DFT results

compound; case; theory; remark; result
the aqueous conversion of [Hf(C2H4NO2)(C2H5NO2)(OH)(H2O)3]²⁺ (pentagonal bipyramidal, singlet, ligand bound by 1 amine N and 2 carboxyl O, protonated at amine N) to [Hf(C2H4NO2)(C2H5NO2)(OH)(H2O)4]²⁺ (dodecahedral, singlet, ligand bound by 1 amine N and 2 carboxyl O, protonated at amine N); "balanced by liquid water; ligand, in any protonation state: glycinate"; LC-ωPBE-D3(BJ)/SMD//B3LYP-D4 with no outer waters; not checked against measurements; standard Gibbs energy change at 25 °C 15.4 kJ mol⁻¹
Re diffusion along the (11-22)[1-100] symmetric tilt grain boundary in hcp Ru; -; RPBE; the same calculation in r2SCAN missed its lab check; E_segr vs the solute in its ground-state site in bulk Ru (<0 = bound) -0.04 eV
α-cristobalite SiO2(101) slab bearing 4.9 single silanols (≡Si-OH) per square nanometer of surface; band of the antisymmetric Si-O stretch of OH bonded to Si (one mode per cell) at the reacting site before the step Si-O-H* + HfCl4 → Si-O-HfCl3* + HCl (earlier: SiCl4 binds at O-H and loses Cl as HCl, then H2O replaces the grafted group's Cl with OH, releasing HCl (three times)), computational cell 1.6 nm² in area; rev-vdW-DF2; -; average bond length for the stretching mode 1.637 Å
amorphous oxide of In and Zn in the atomic ratio 1:1; "H atom (of a hydroxyl; nearest O at 1.020 and 1.58 Å; its O has In at 2.20 Å (which has 6 O), In at 2.22 Å (6 O), In at 2.37 Å (6 O)) at interstitial H (charge -1; as a hydroxyl; nearest metals In at 2.5 Å, In at 2.5 Å, In at 2.7 Å, Zn at 2.8 Å and In at 2.9 Å)"; LAK on r2SCAN geometries; "such values missed their lab check, which had only other elements; a learned potential made the glass; it may ionize in a larger cell; metals trap two of the electrons, and in HSE06 such forms are almost never as stable as charge +1"; "²H quadrupole coupling C_Q (eQV_zz/h) 0.148 MHz; asymmetry η_Q of the quadrupole coupling tensor 0.01"
initially bare monoclinic HfO2(-111), then modified (O replaced by 2 Cl: 5.3 per nm²); recoil ejection of HfCl2 from the surface, kick along the outward normal to the group HfCl2 as a whole with ligands that it shared with its neighbours, which has 4 Hf-O and 2 Cl-Hf bonds to the surface and whose Hf lies 5.73 Å below the highest atom, 1.31 nm² cell at 0 K, one trajectory after a recoil of 19.99 eV, the departing fragment being the kicked atoms with any ligands that hung on them, less any that have broken away; r2SCAN molecular dynamics; may be off, as the trajectory didn't conserve energy well; "KE_⊥ of the departing fragment at 131.86 fs 3.90 eV; KE_⊥ of the departing fragment at 165.13 fs 2.68 eV; KE_⊥ of the departing fragment at 204.48 fs 2.19 eV; KE_⊥ of the departing fragment at 243.48 fs 2.21 eV; KE_⊥ of the departing fragment at 282.48 fs 2.33 eV; KE_⊥ of the departing fragment at 321.48 fs 2.14 eV"
hawleyite (CdS); bismuth dopant on a sulfur site; DD-RSH-CAM; -; "nearest-neighbor Bi-S distance (charge state +5) 2.54 Å; Bi off-site displacement, q = +5 1.97 Å; nearest-neighbor Bi-S distance (charge state +3) 2.62 Å; Bi off-site displacement, q = +3 1.46 Å; nearest-neighbor Bi-Cd distance (charge state +1) 2.83 Å; Bi off-site displacement, q = +1 0.04 Å"
bimolecular gas-phase exchange TaH(CH3)2Cl2 + BH3 → TaH2(CH3)Cl2 + BH2CH3; -; r2SCAN-D4//ωB97X-D3(BJ); not checked against measurements; TS enthalpy at 298 K relative to separated reactants (singlet pathway, step 2 of 2) -114.1 kJ mol⁻¹
amorphous In-Zn oxide (In:Zn = 1:3); "Zn atom (bonded to 4 O; 3.55 Å from the defect) at an O vacancy holding two H (charge +2; as one H on metal and a hydroxyl; the missing O was bonded to 3 In and 1 Zn; nearest metals Zn at 1.7 Å, In at 2.0 Å, In at 2.6 Å, In at 3.0 Å and In at 3.6 Å)"; HSE06 on r2SCAN geometries; "such values missed their lab check; a learned potential made the glass; the sign means little, as η is near 1"; ⁶⁷Zn quadrupolar coupling constant C_Q -21.5 MHz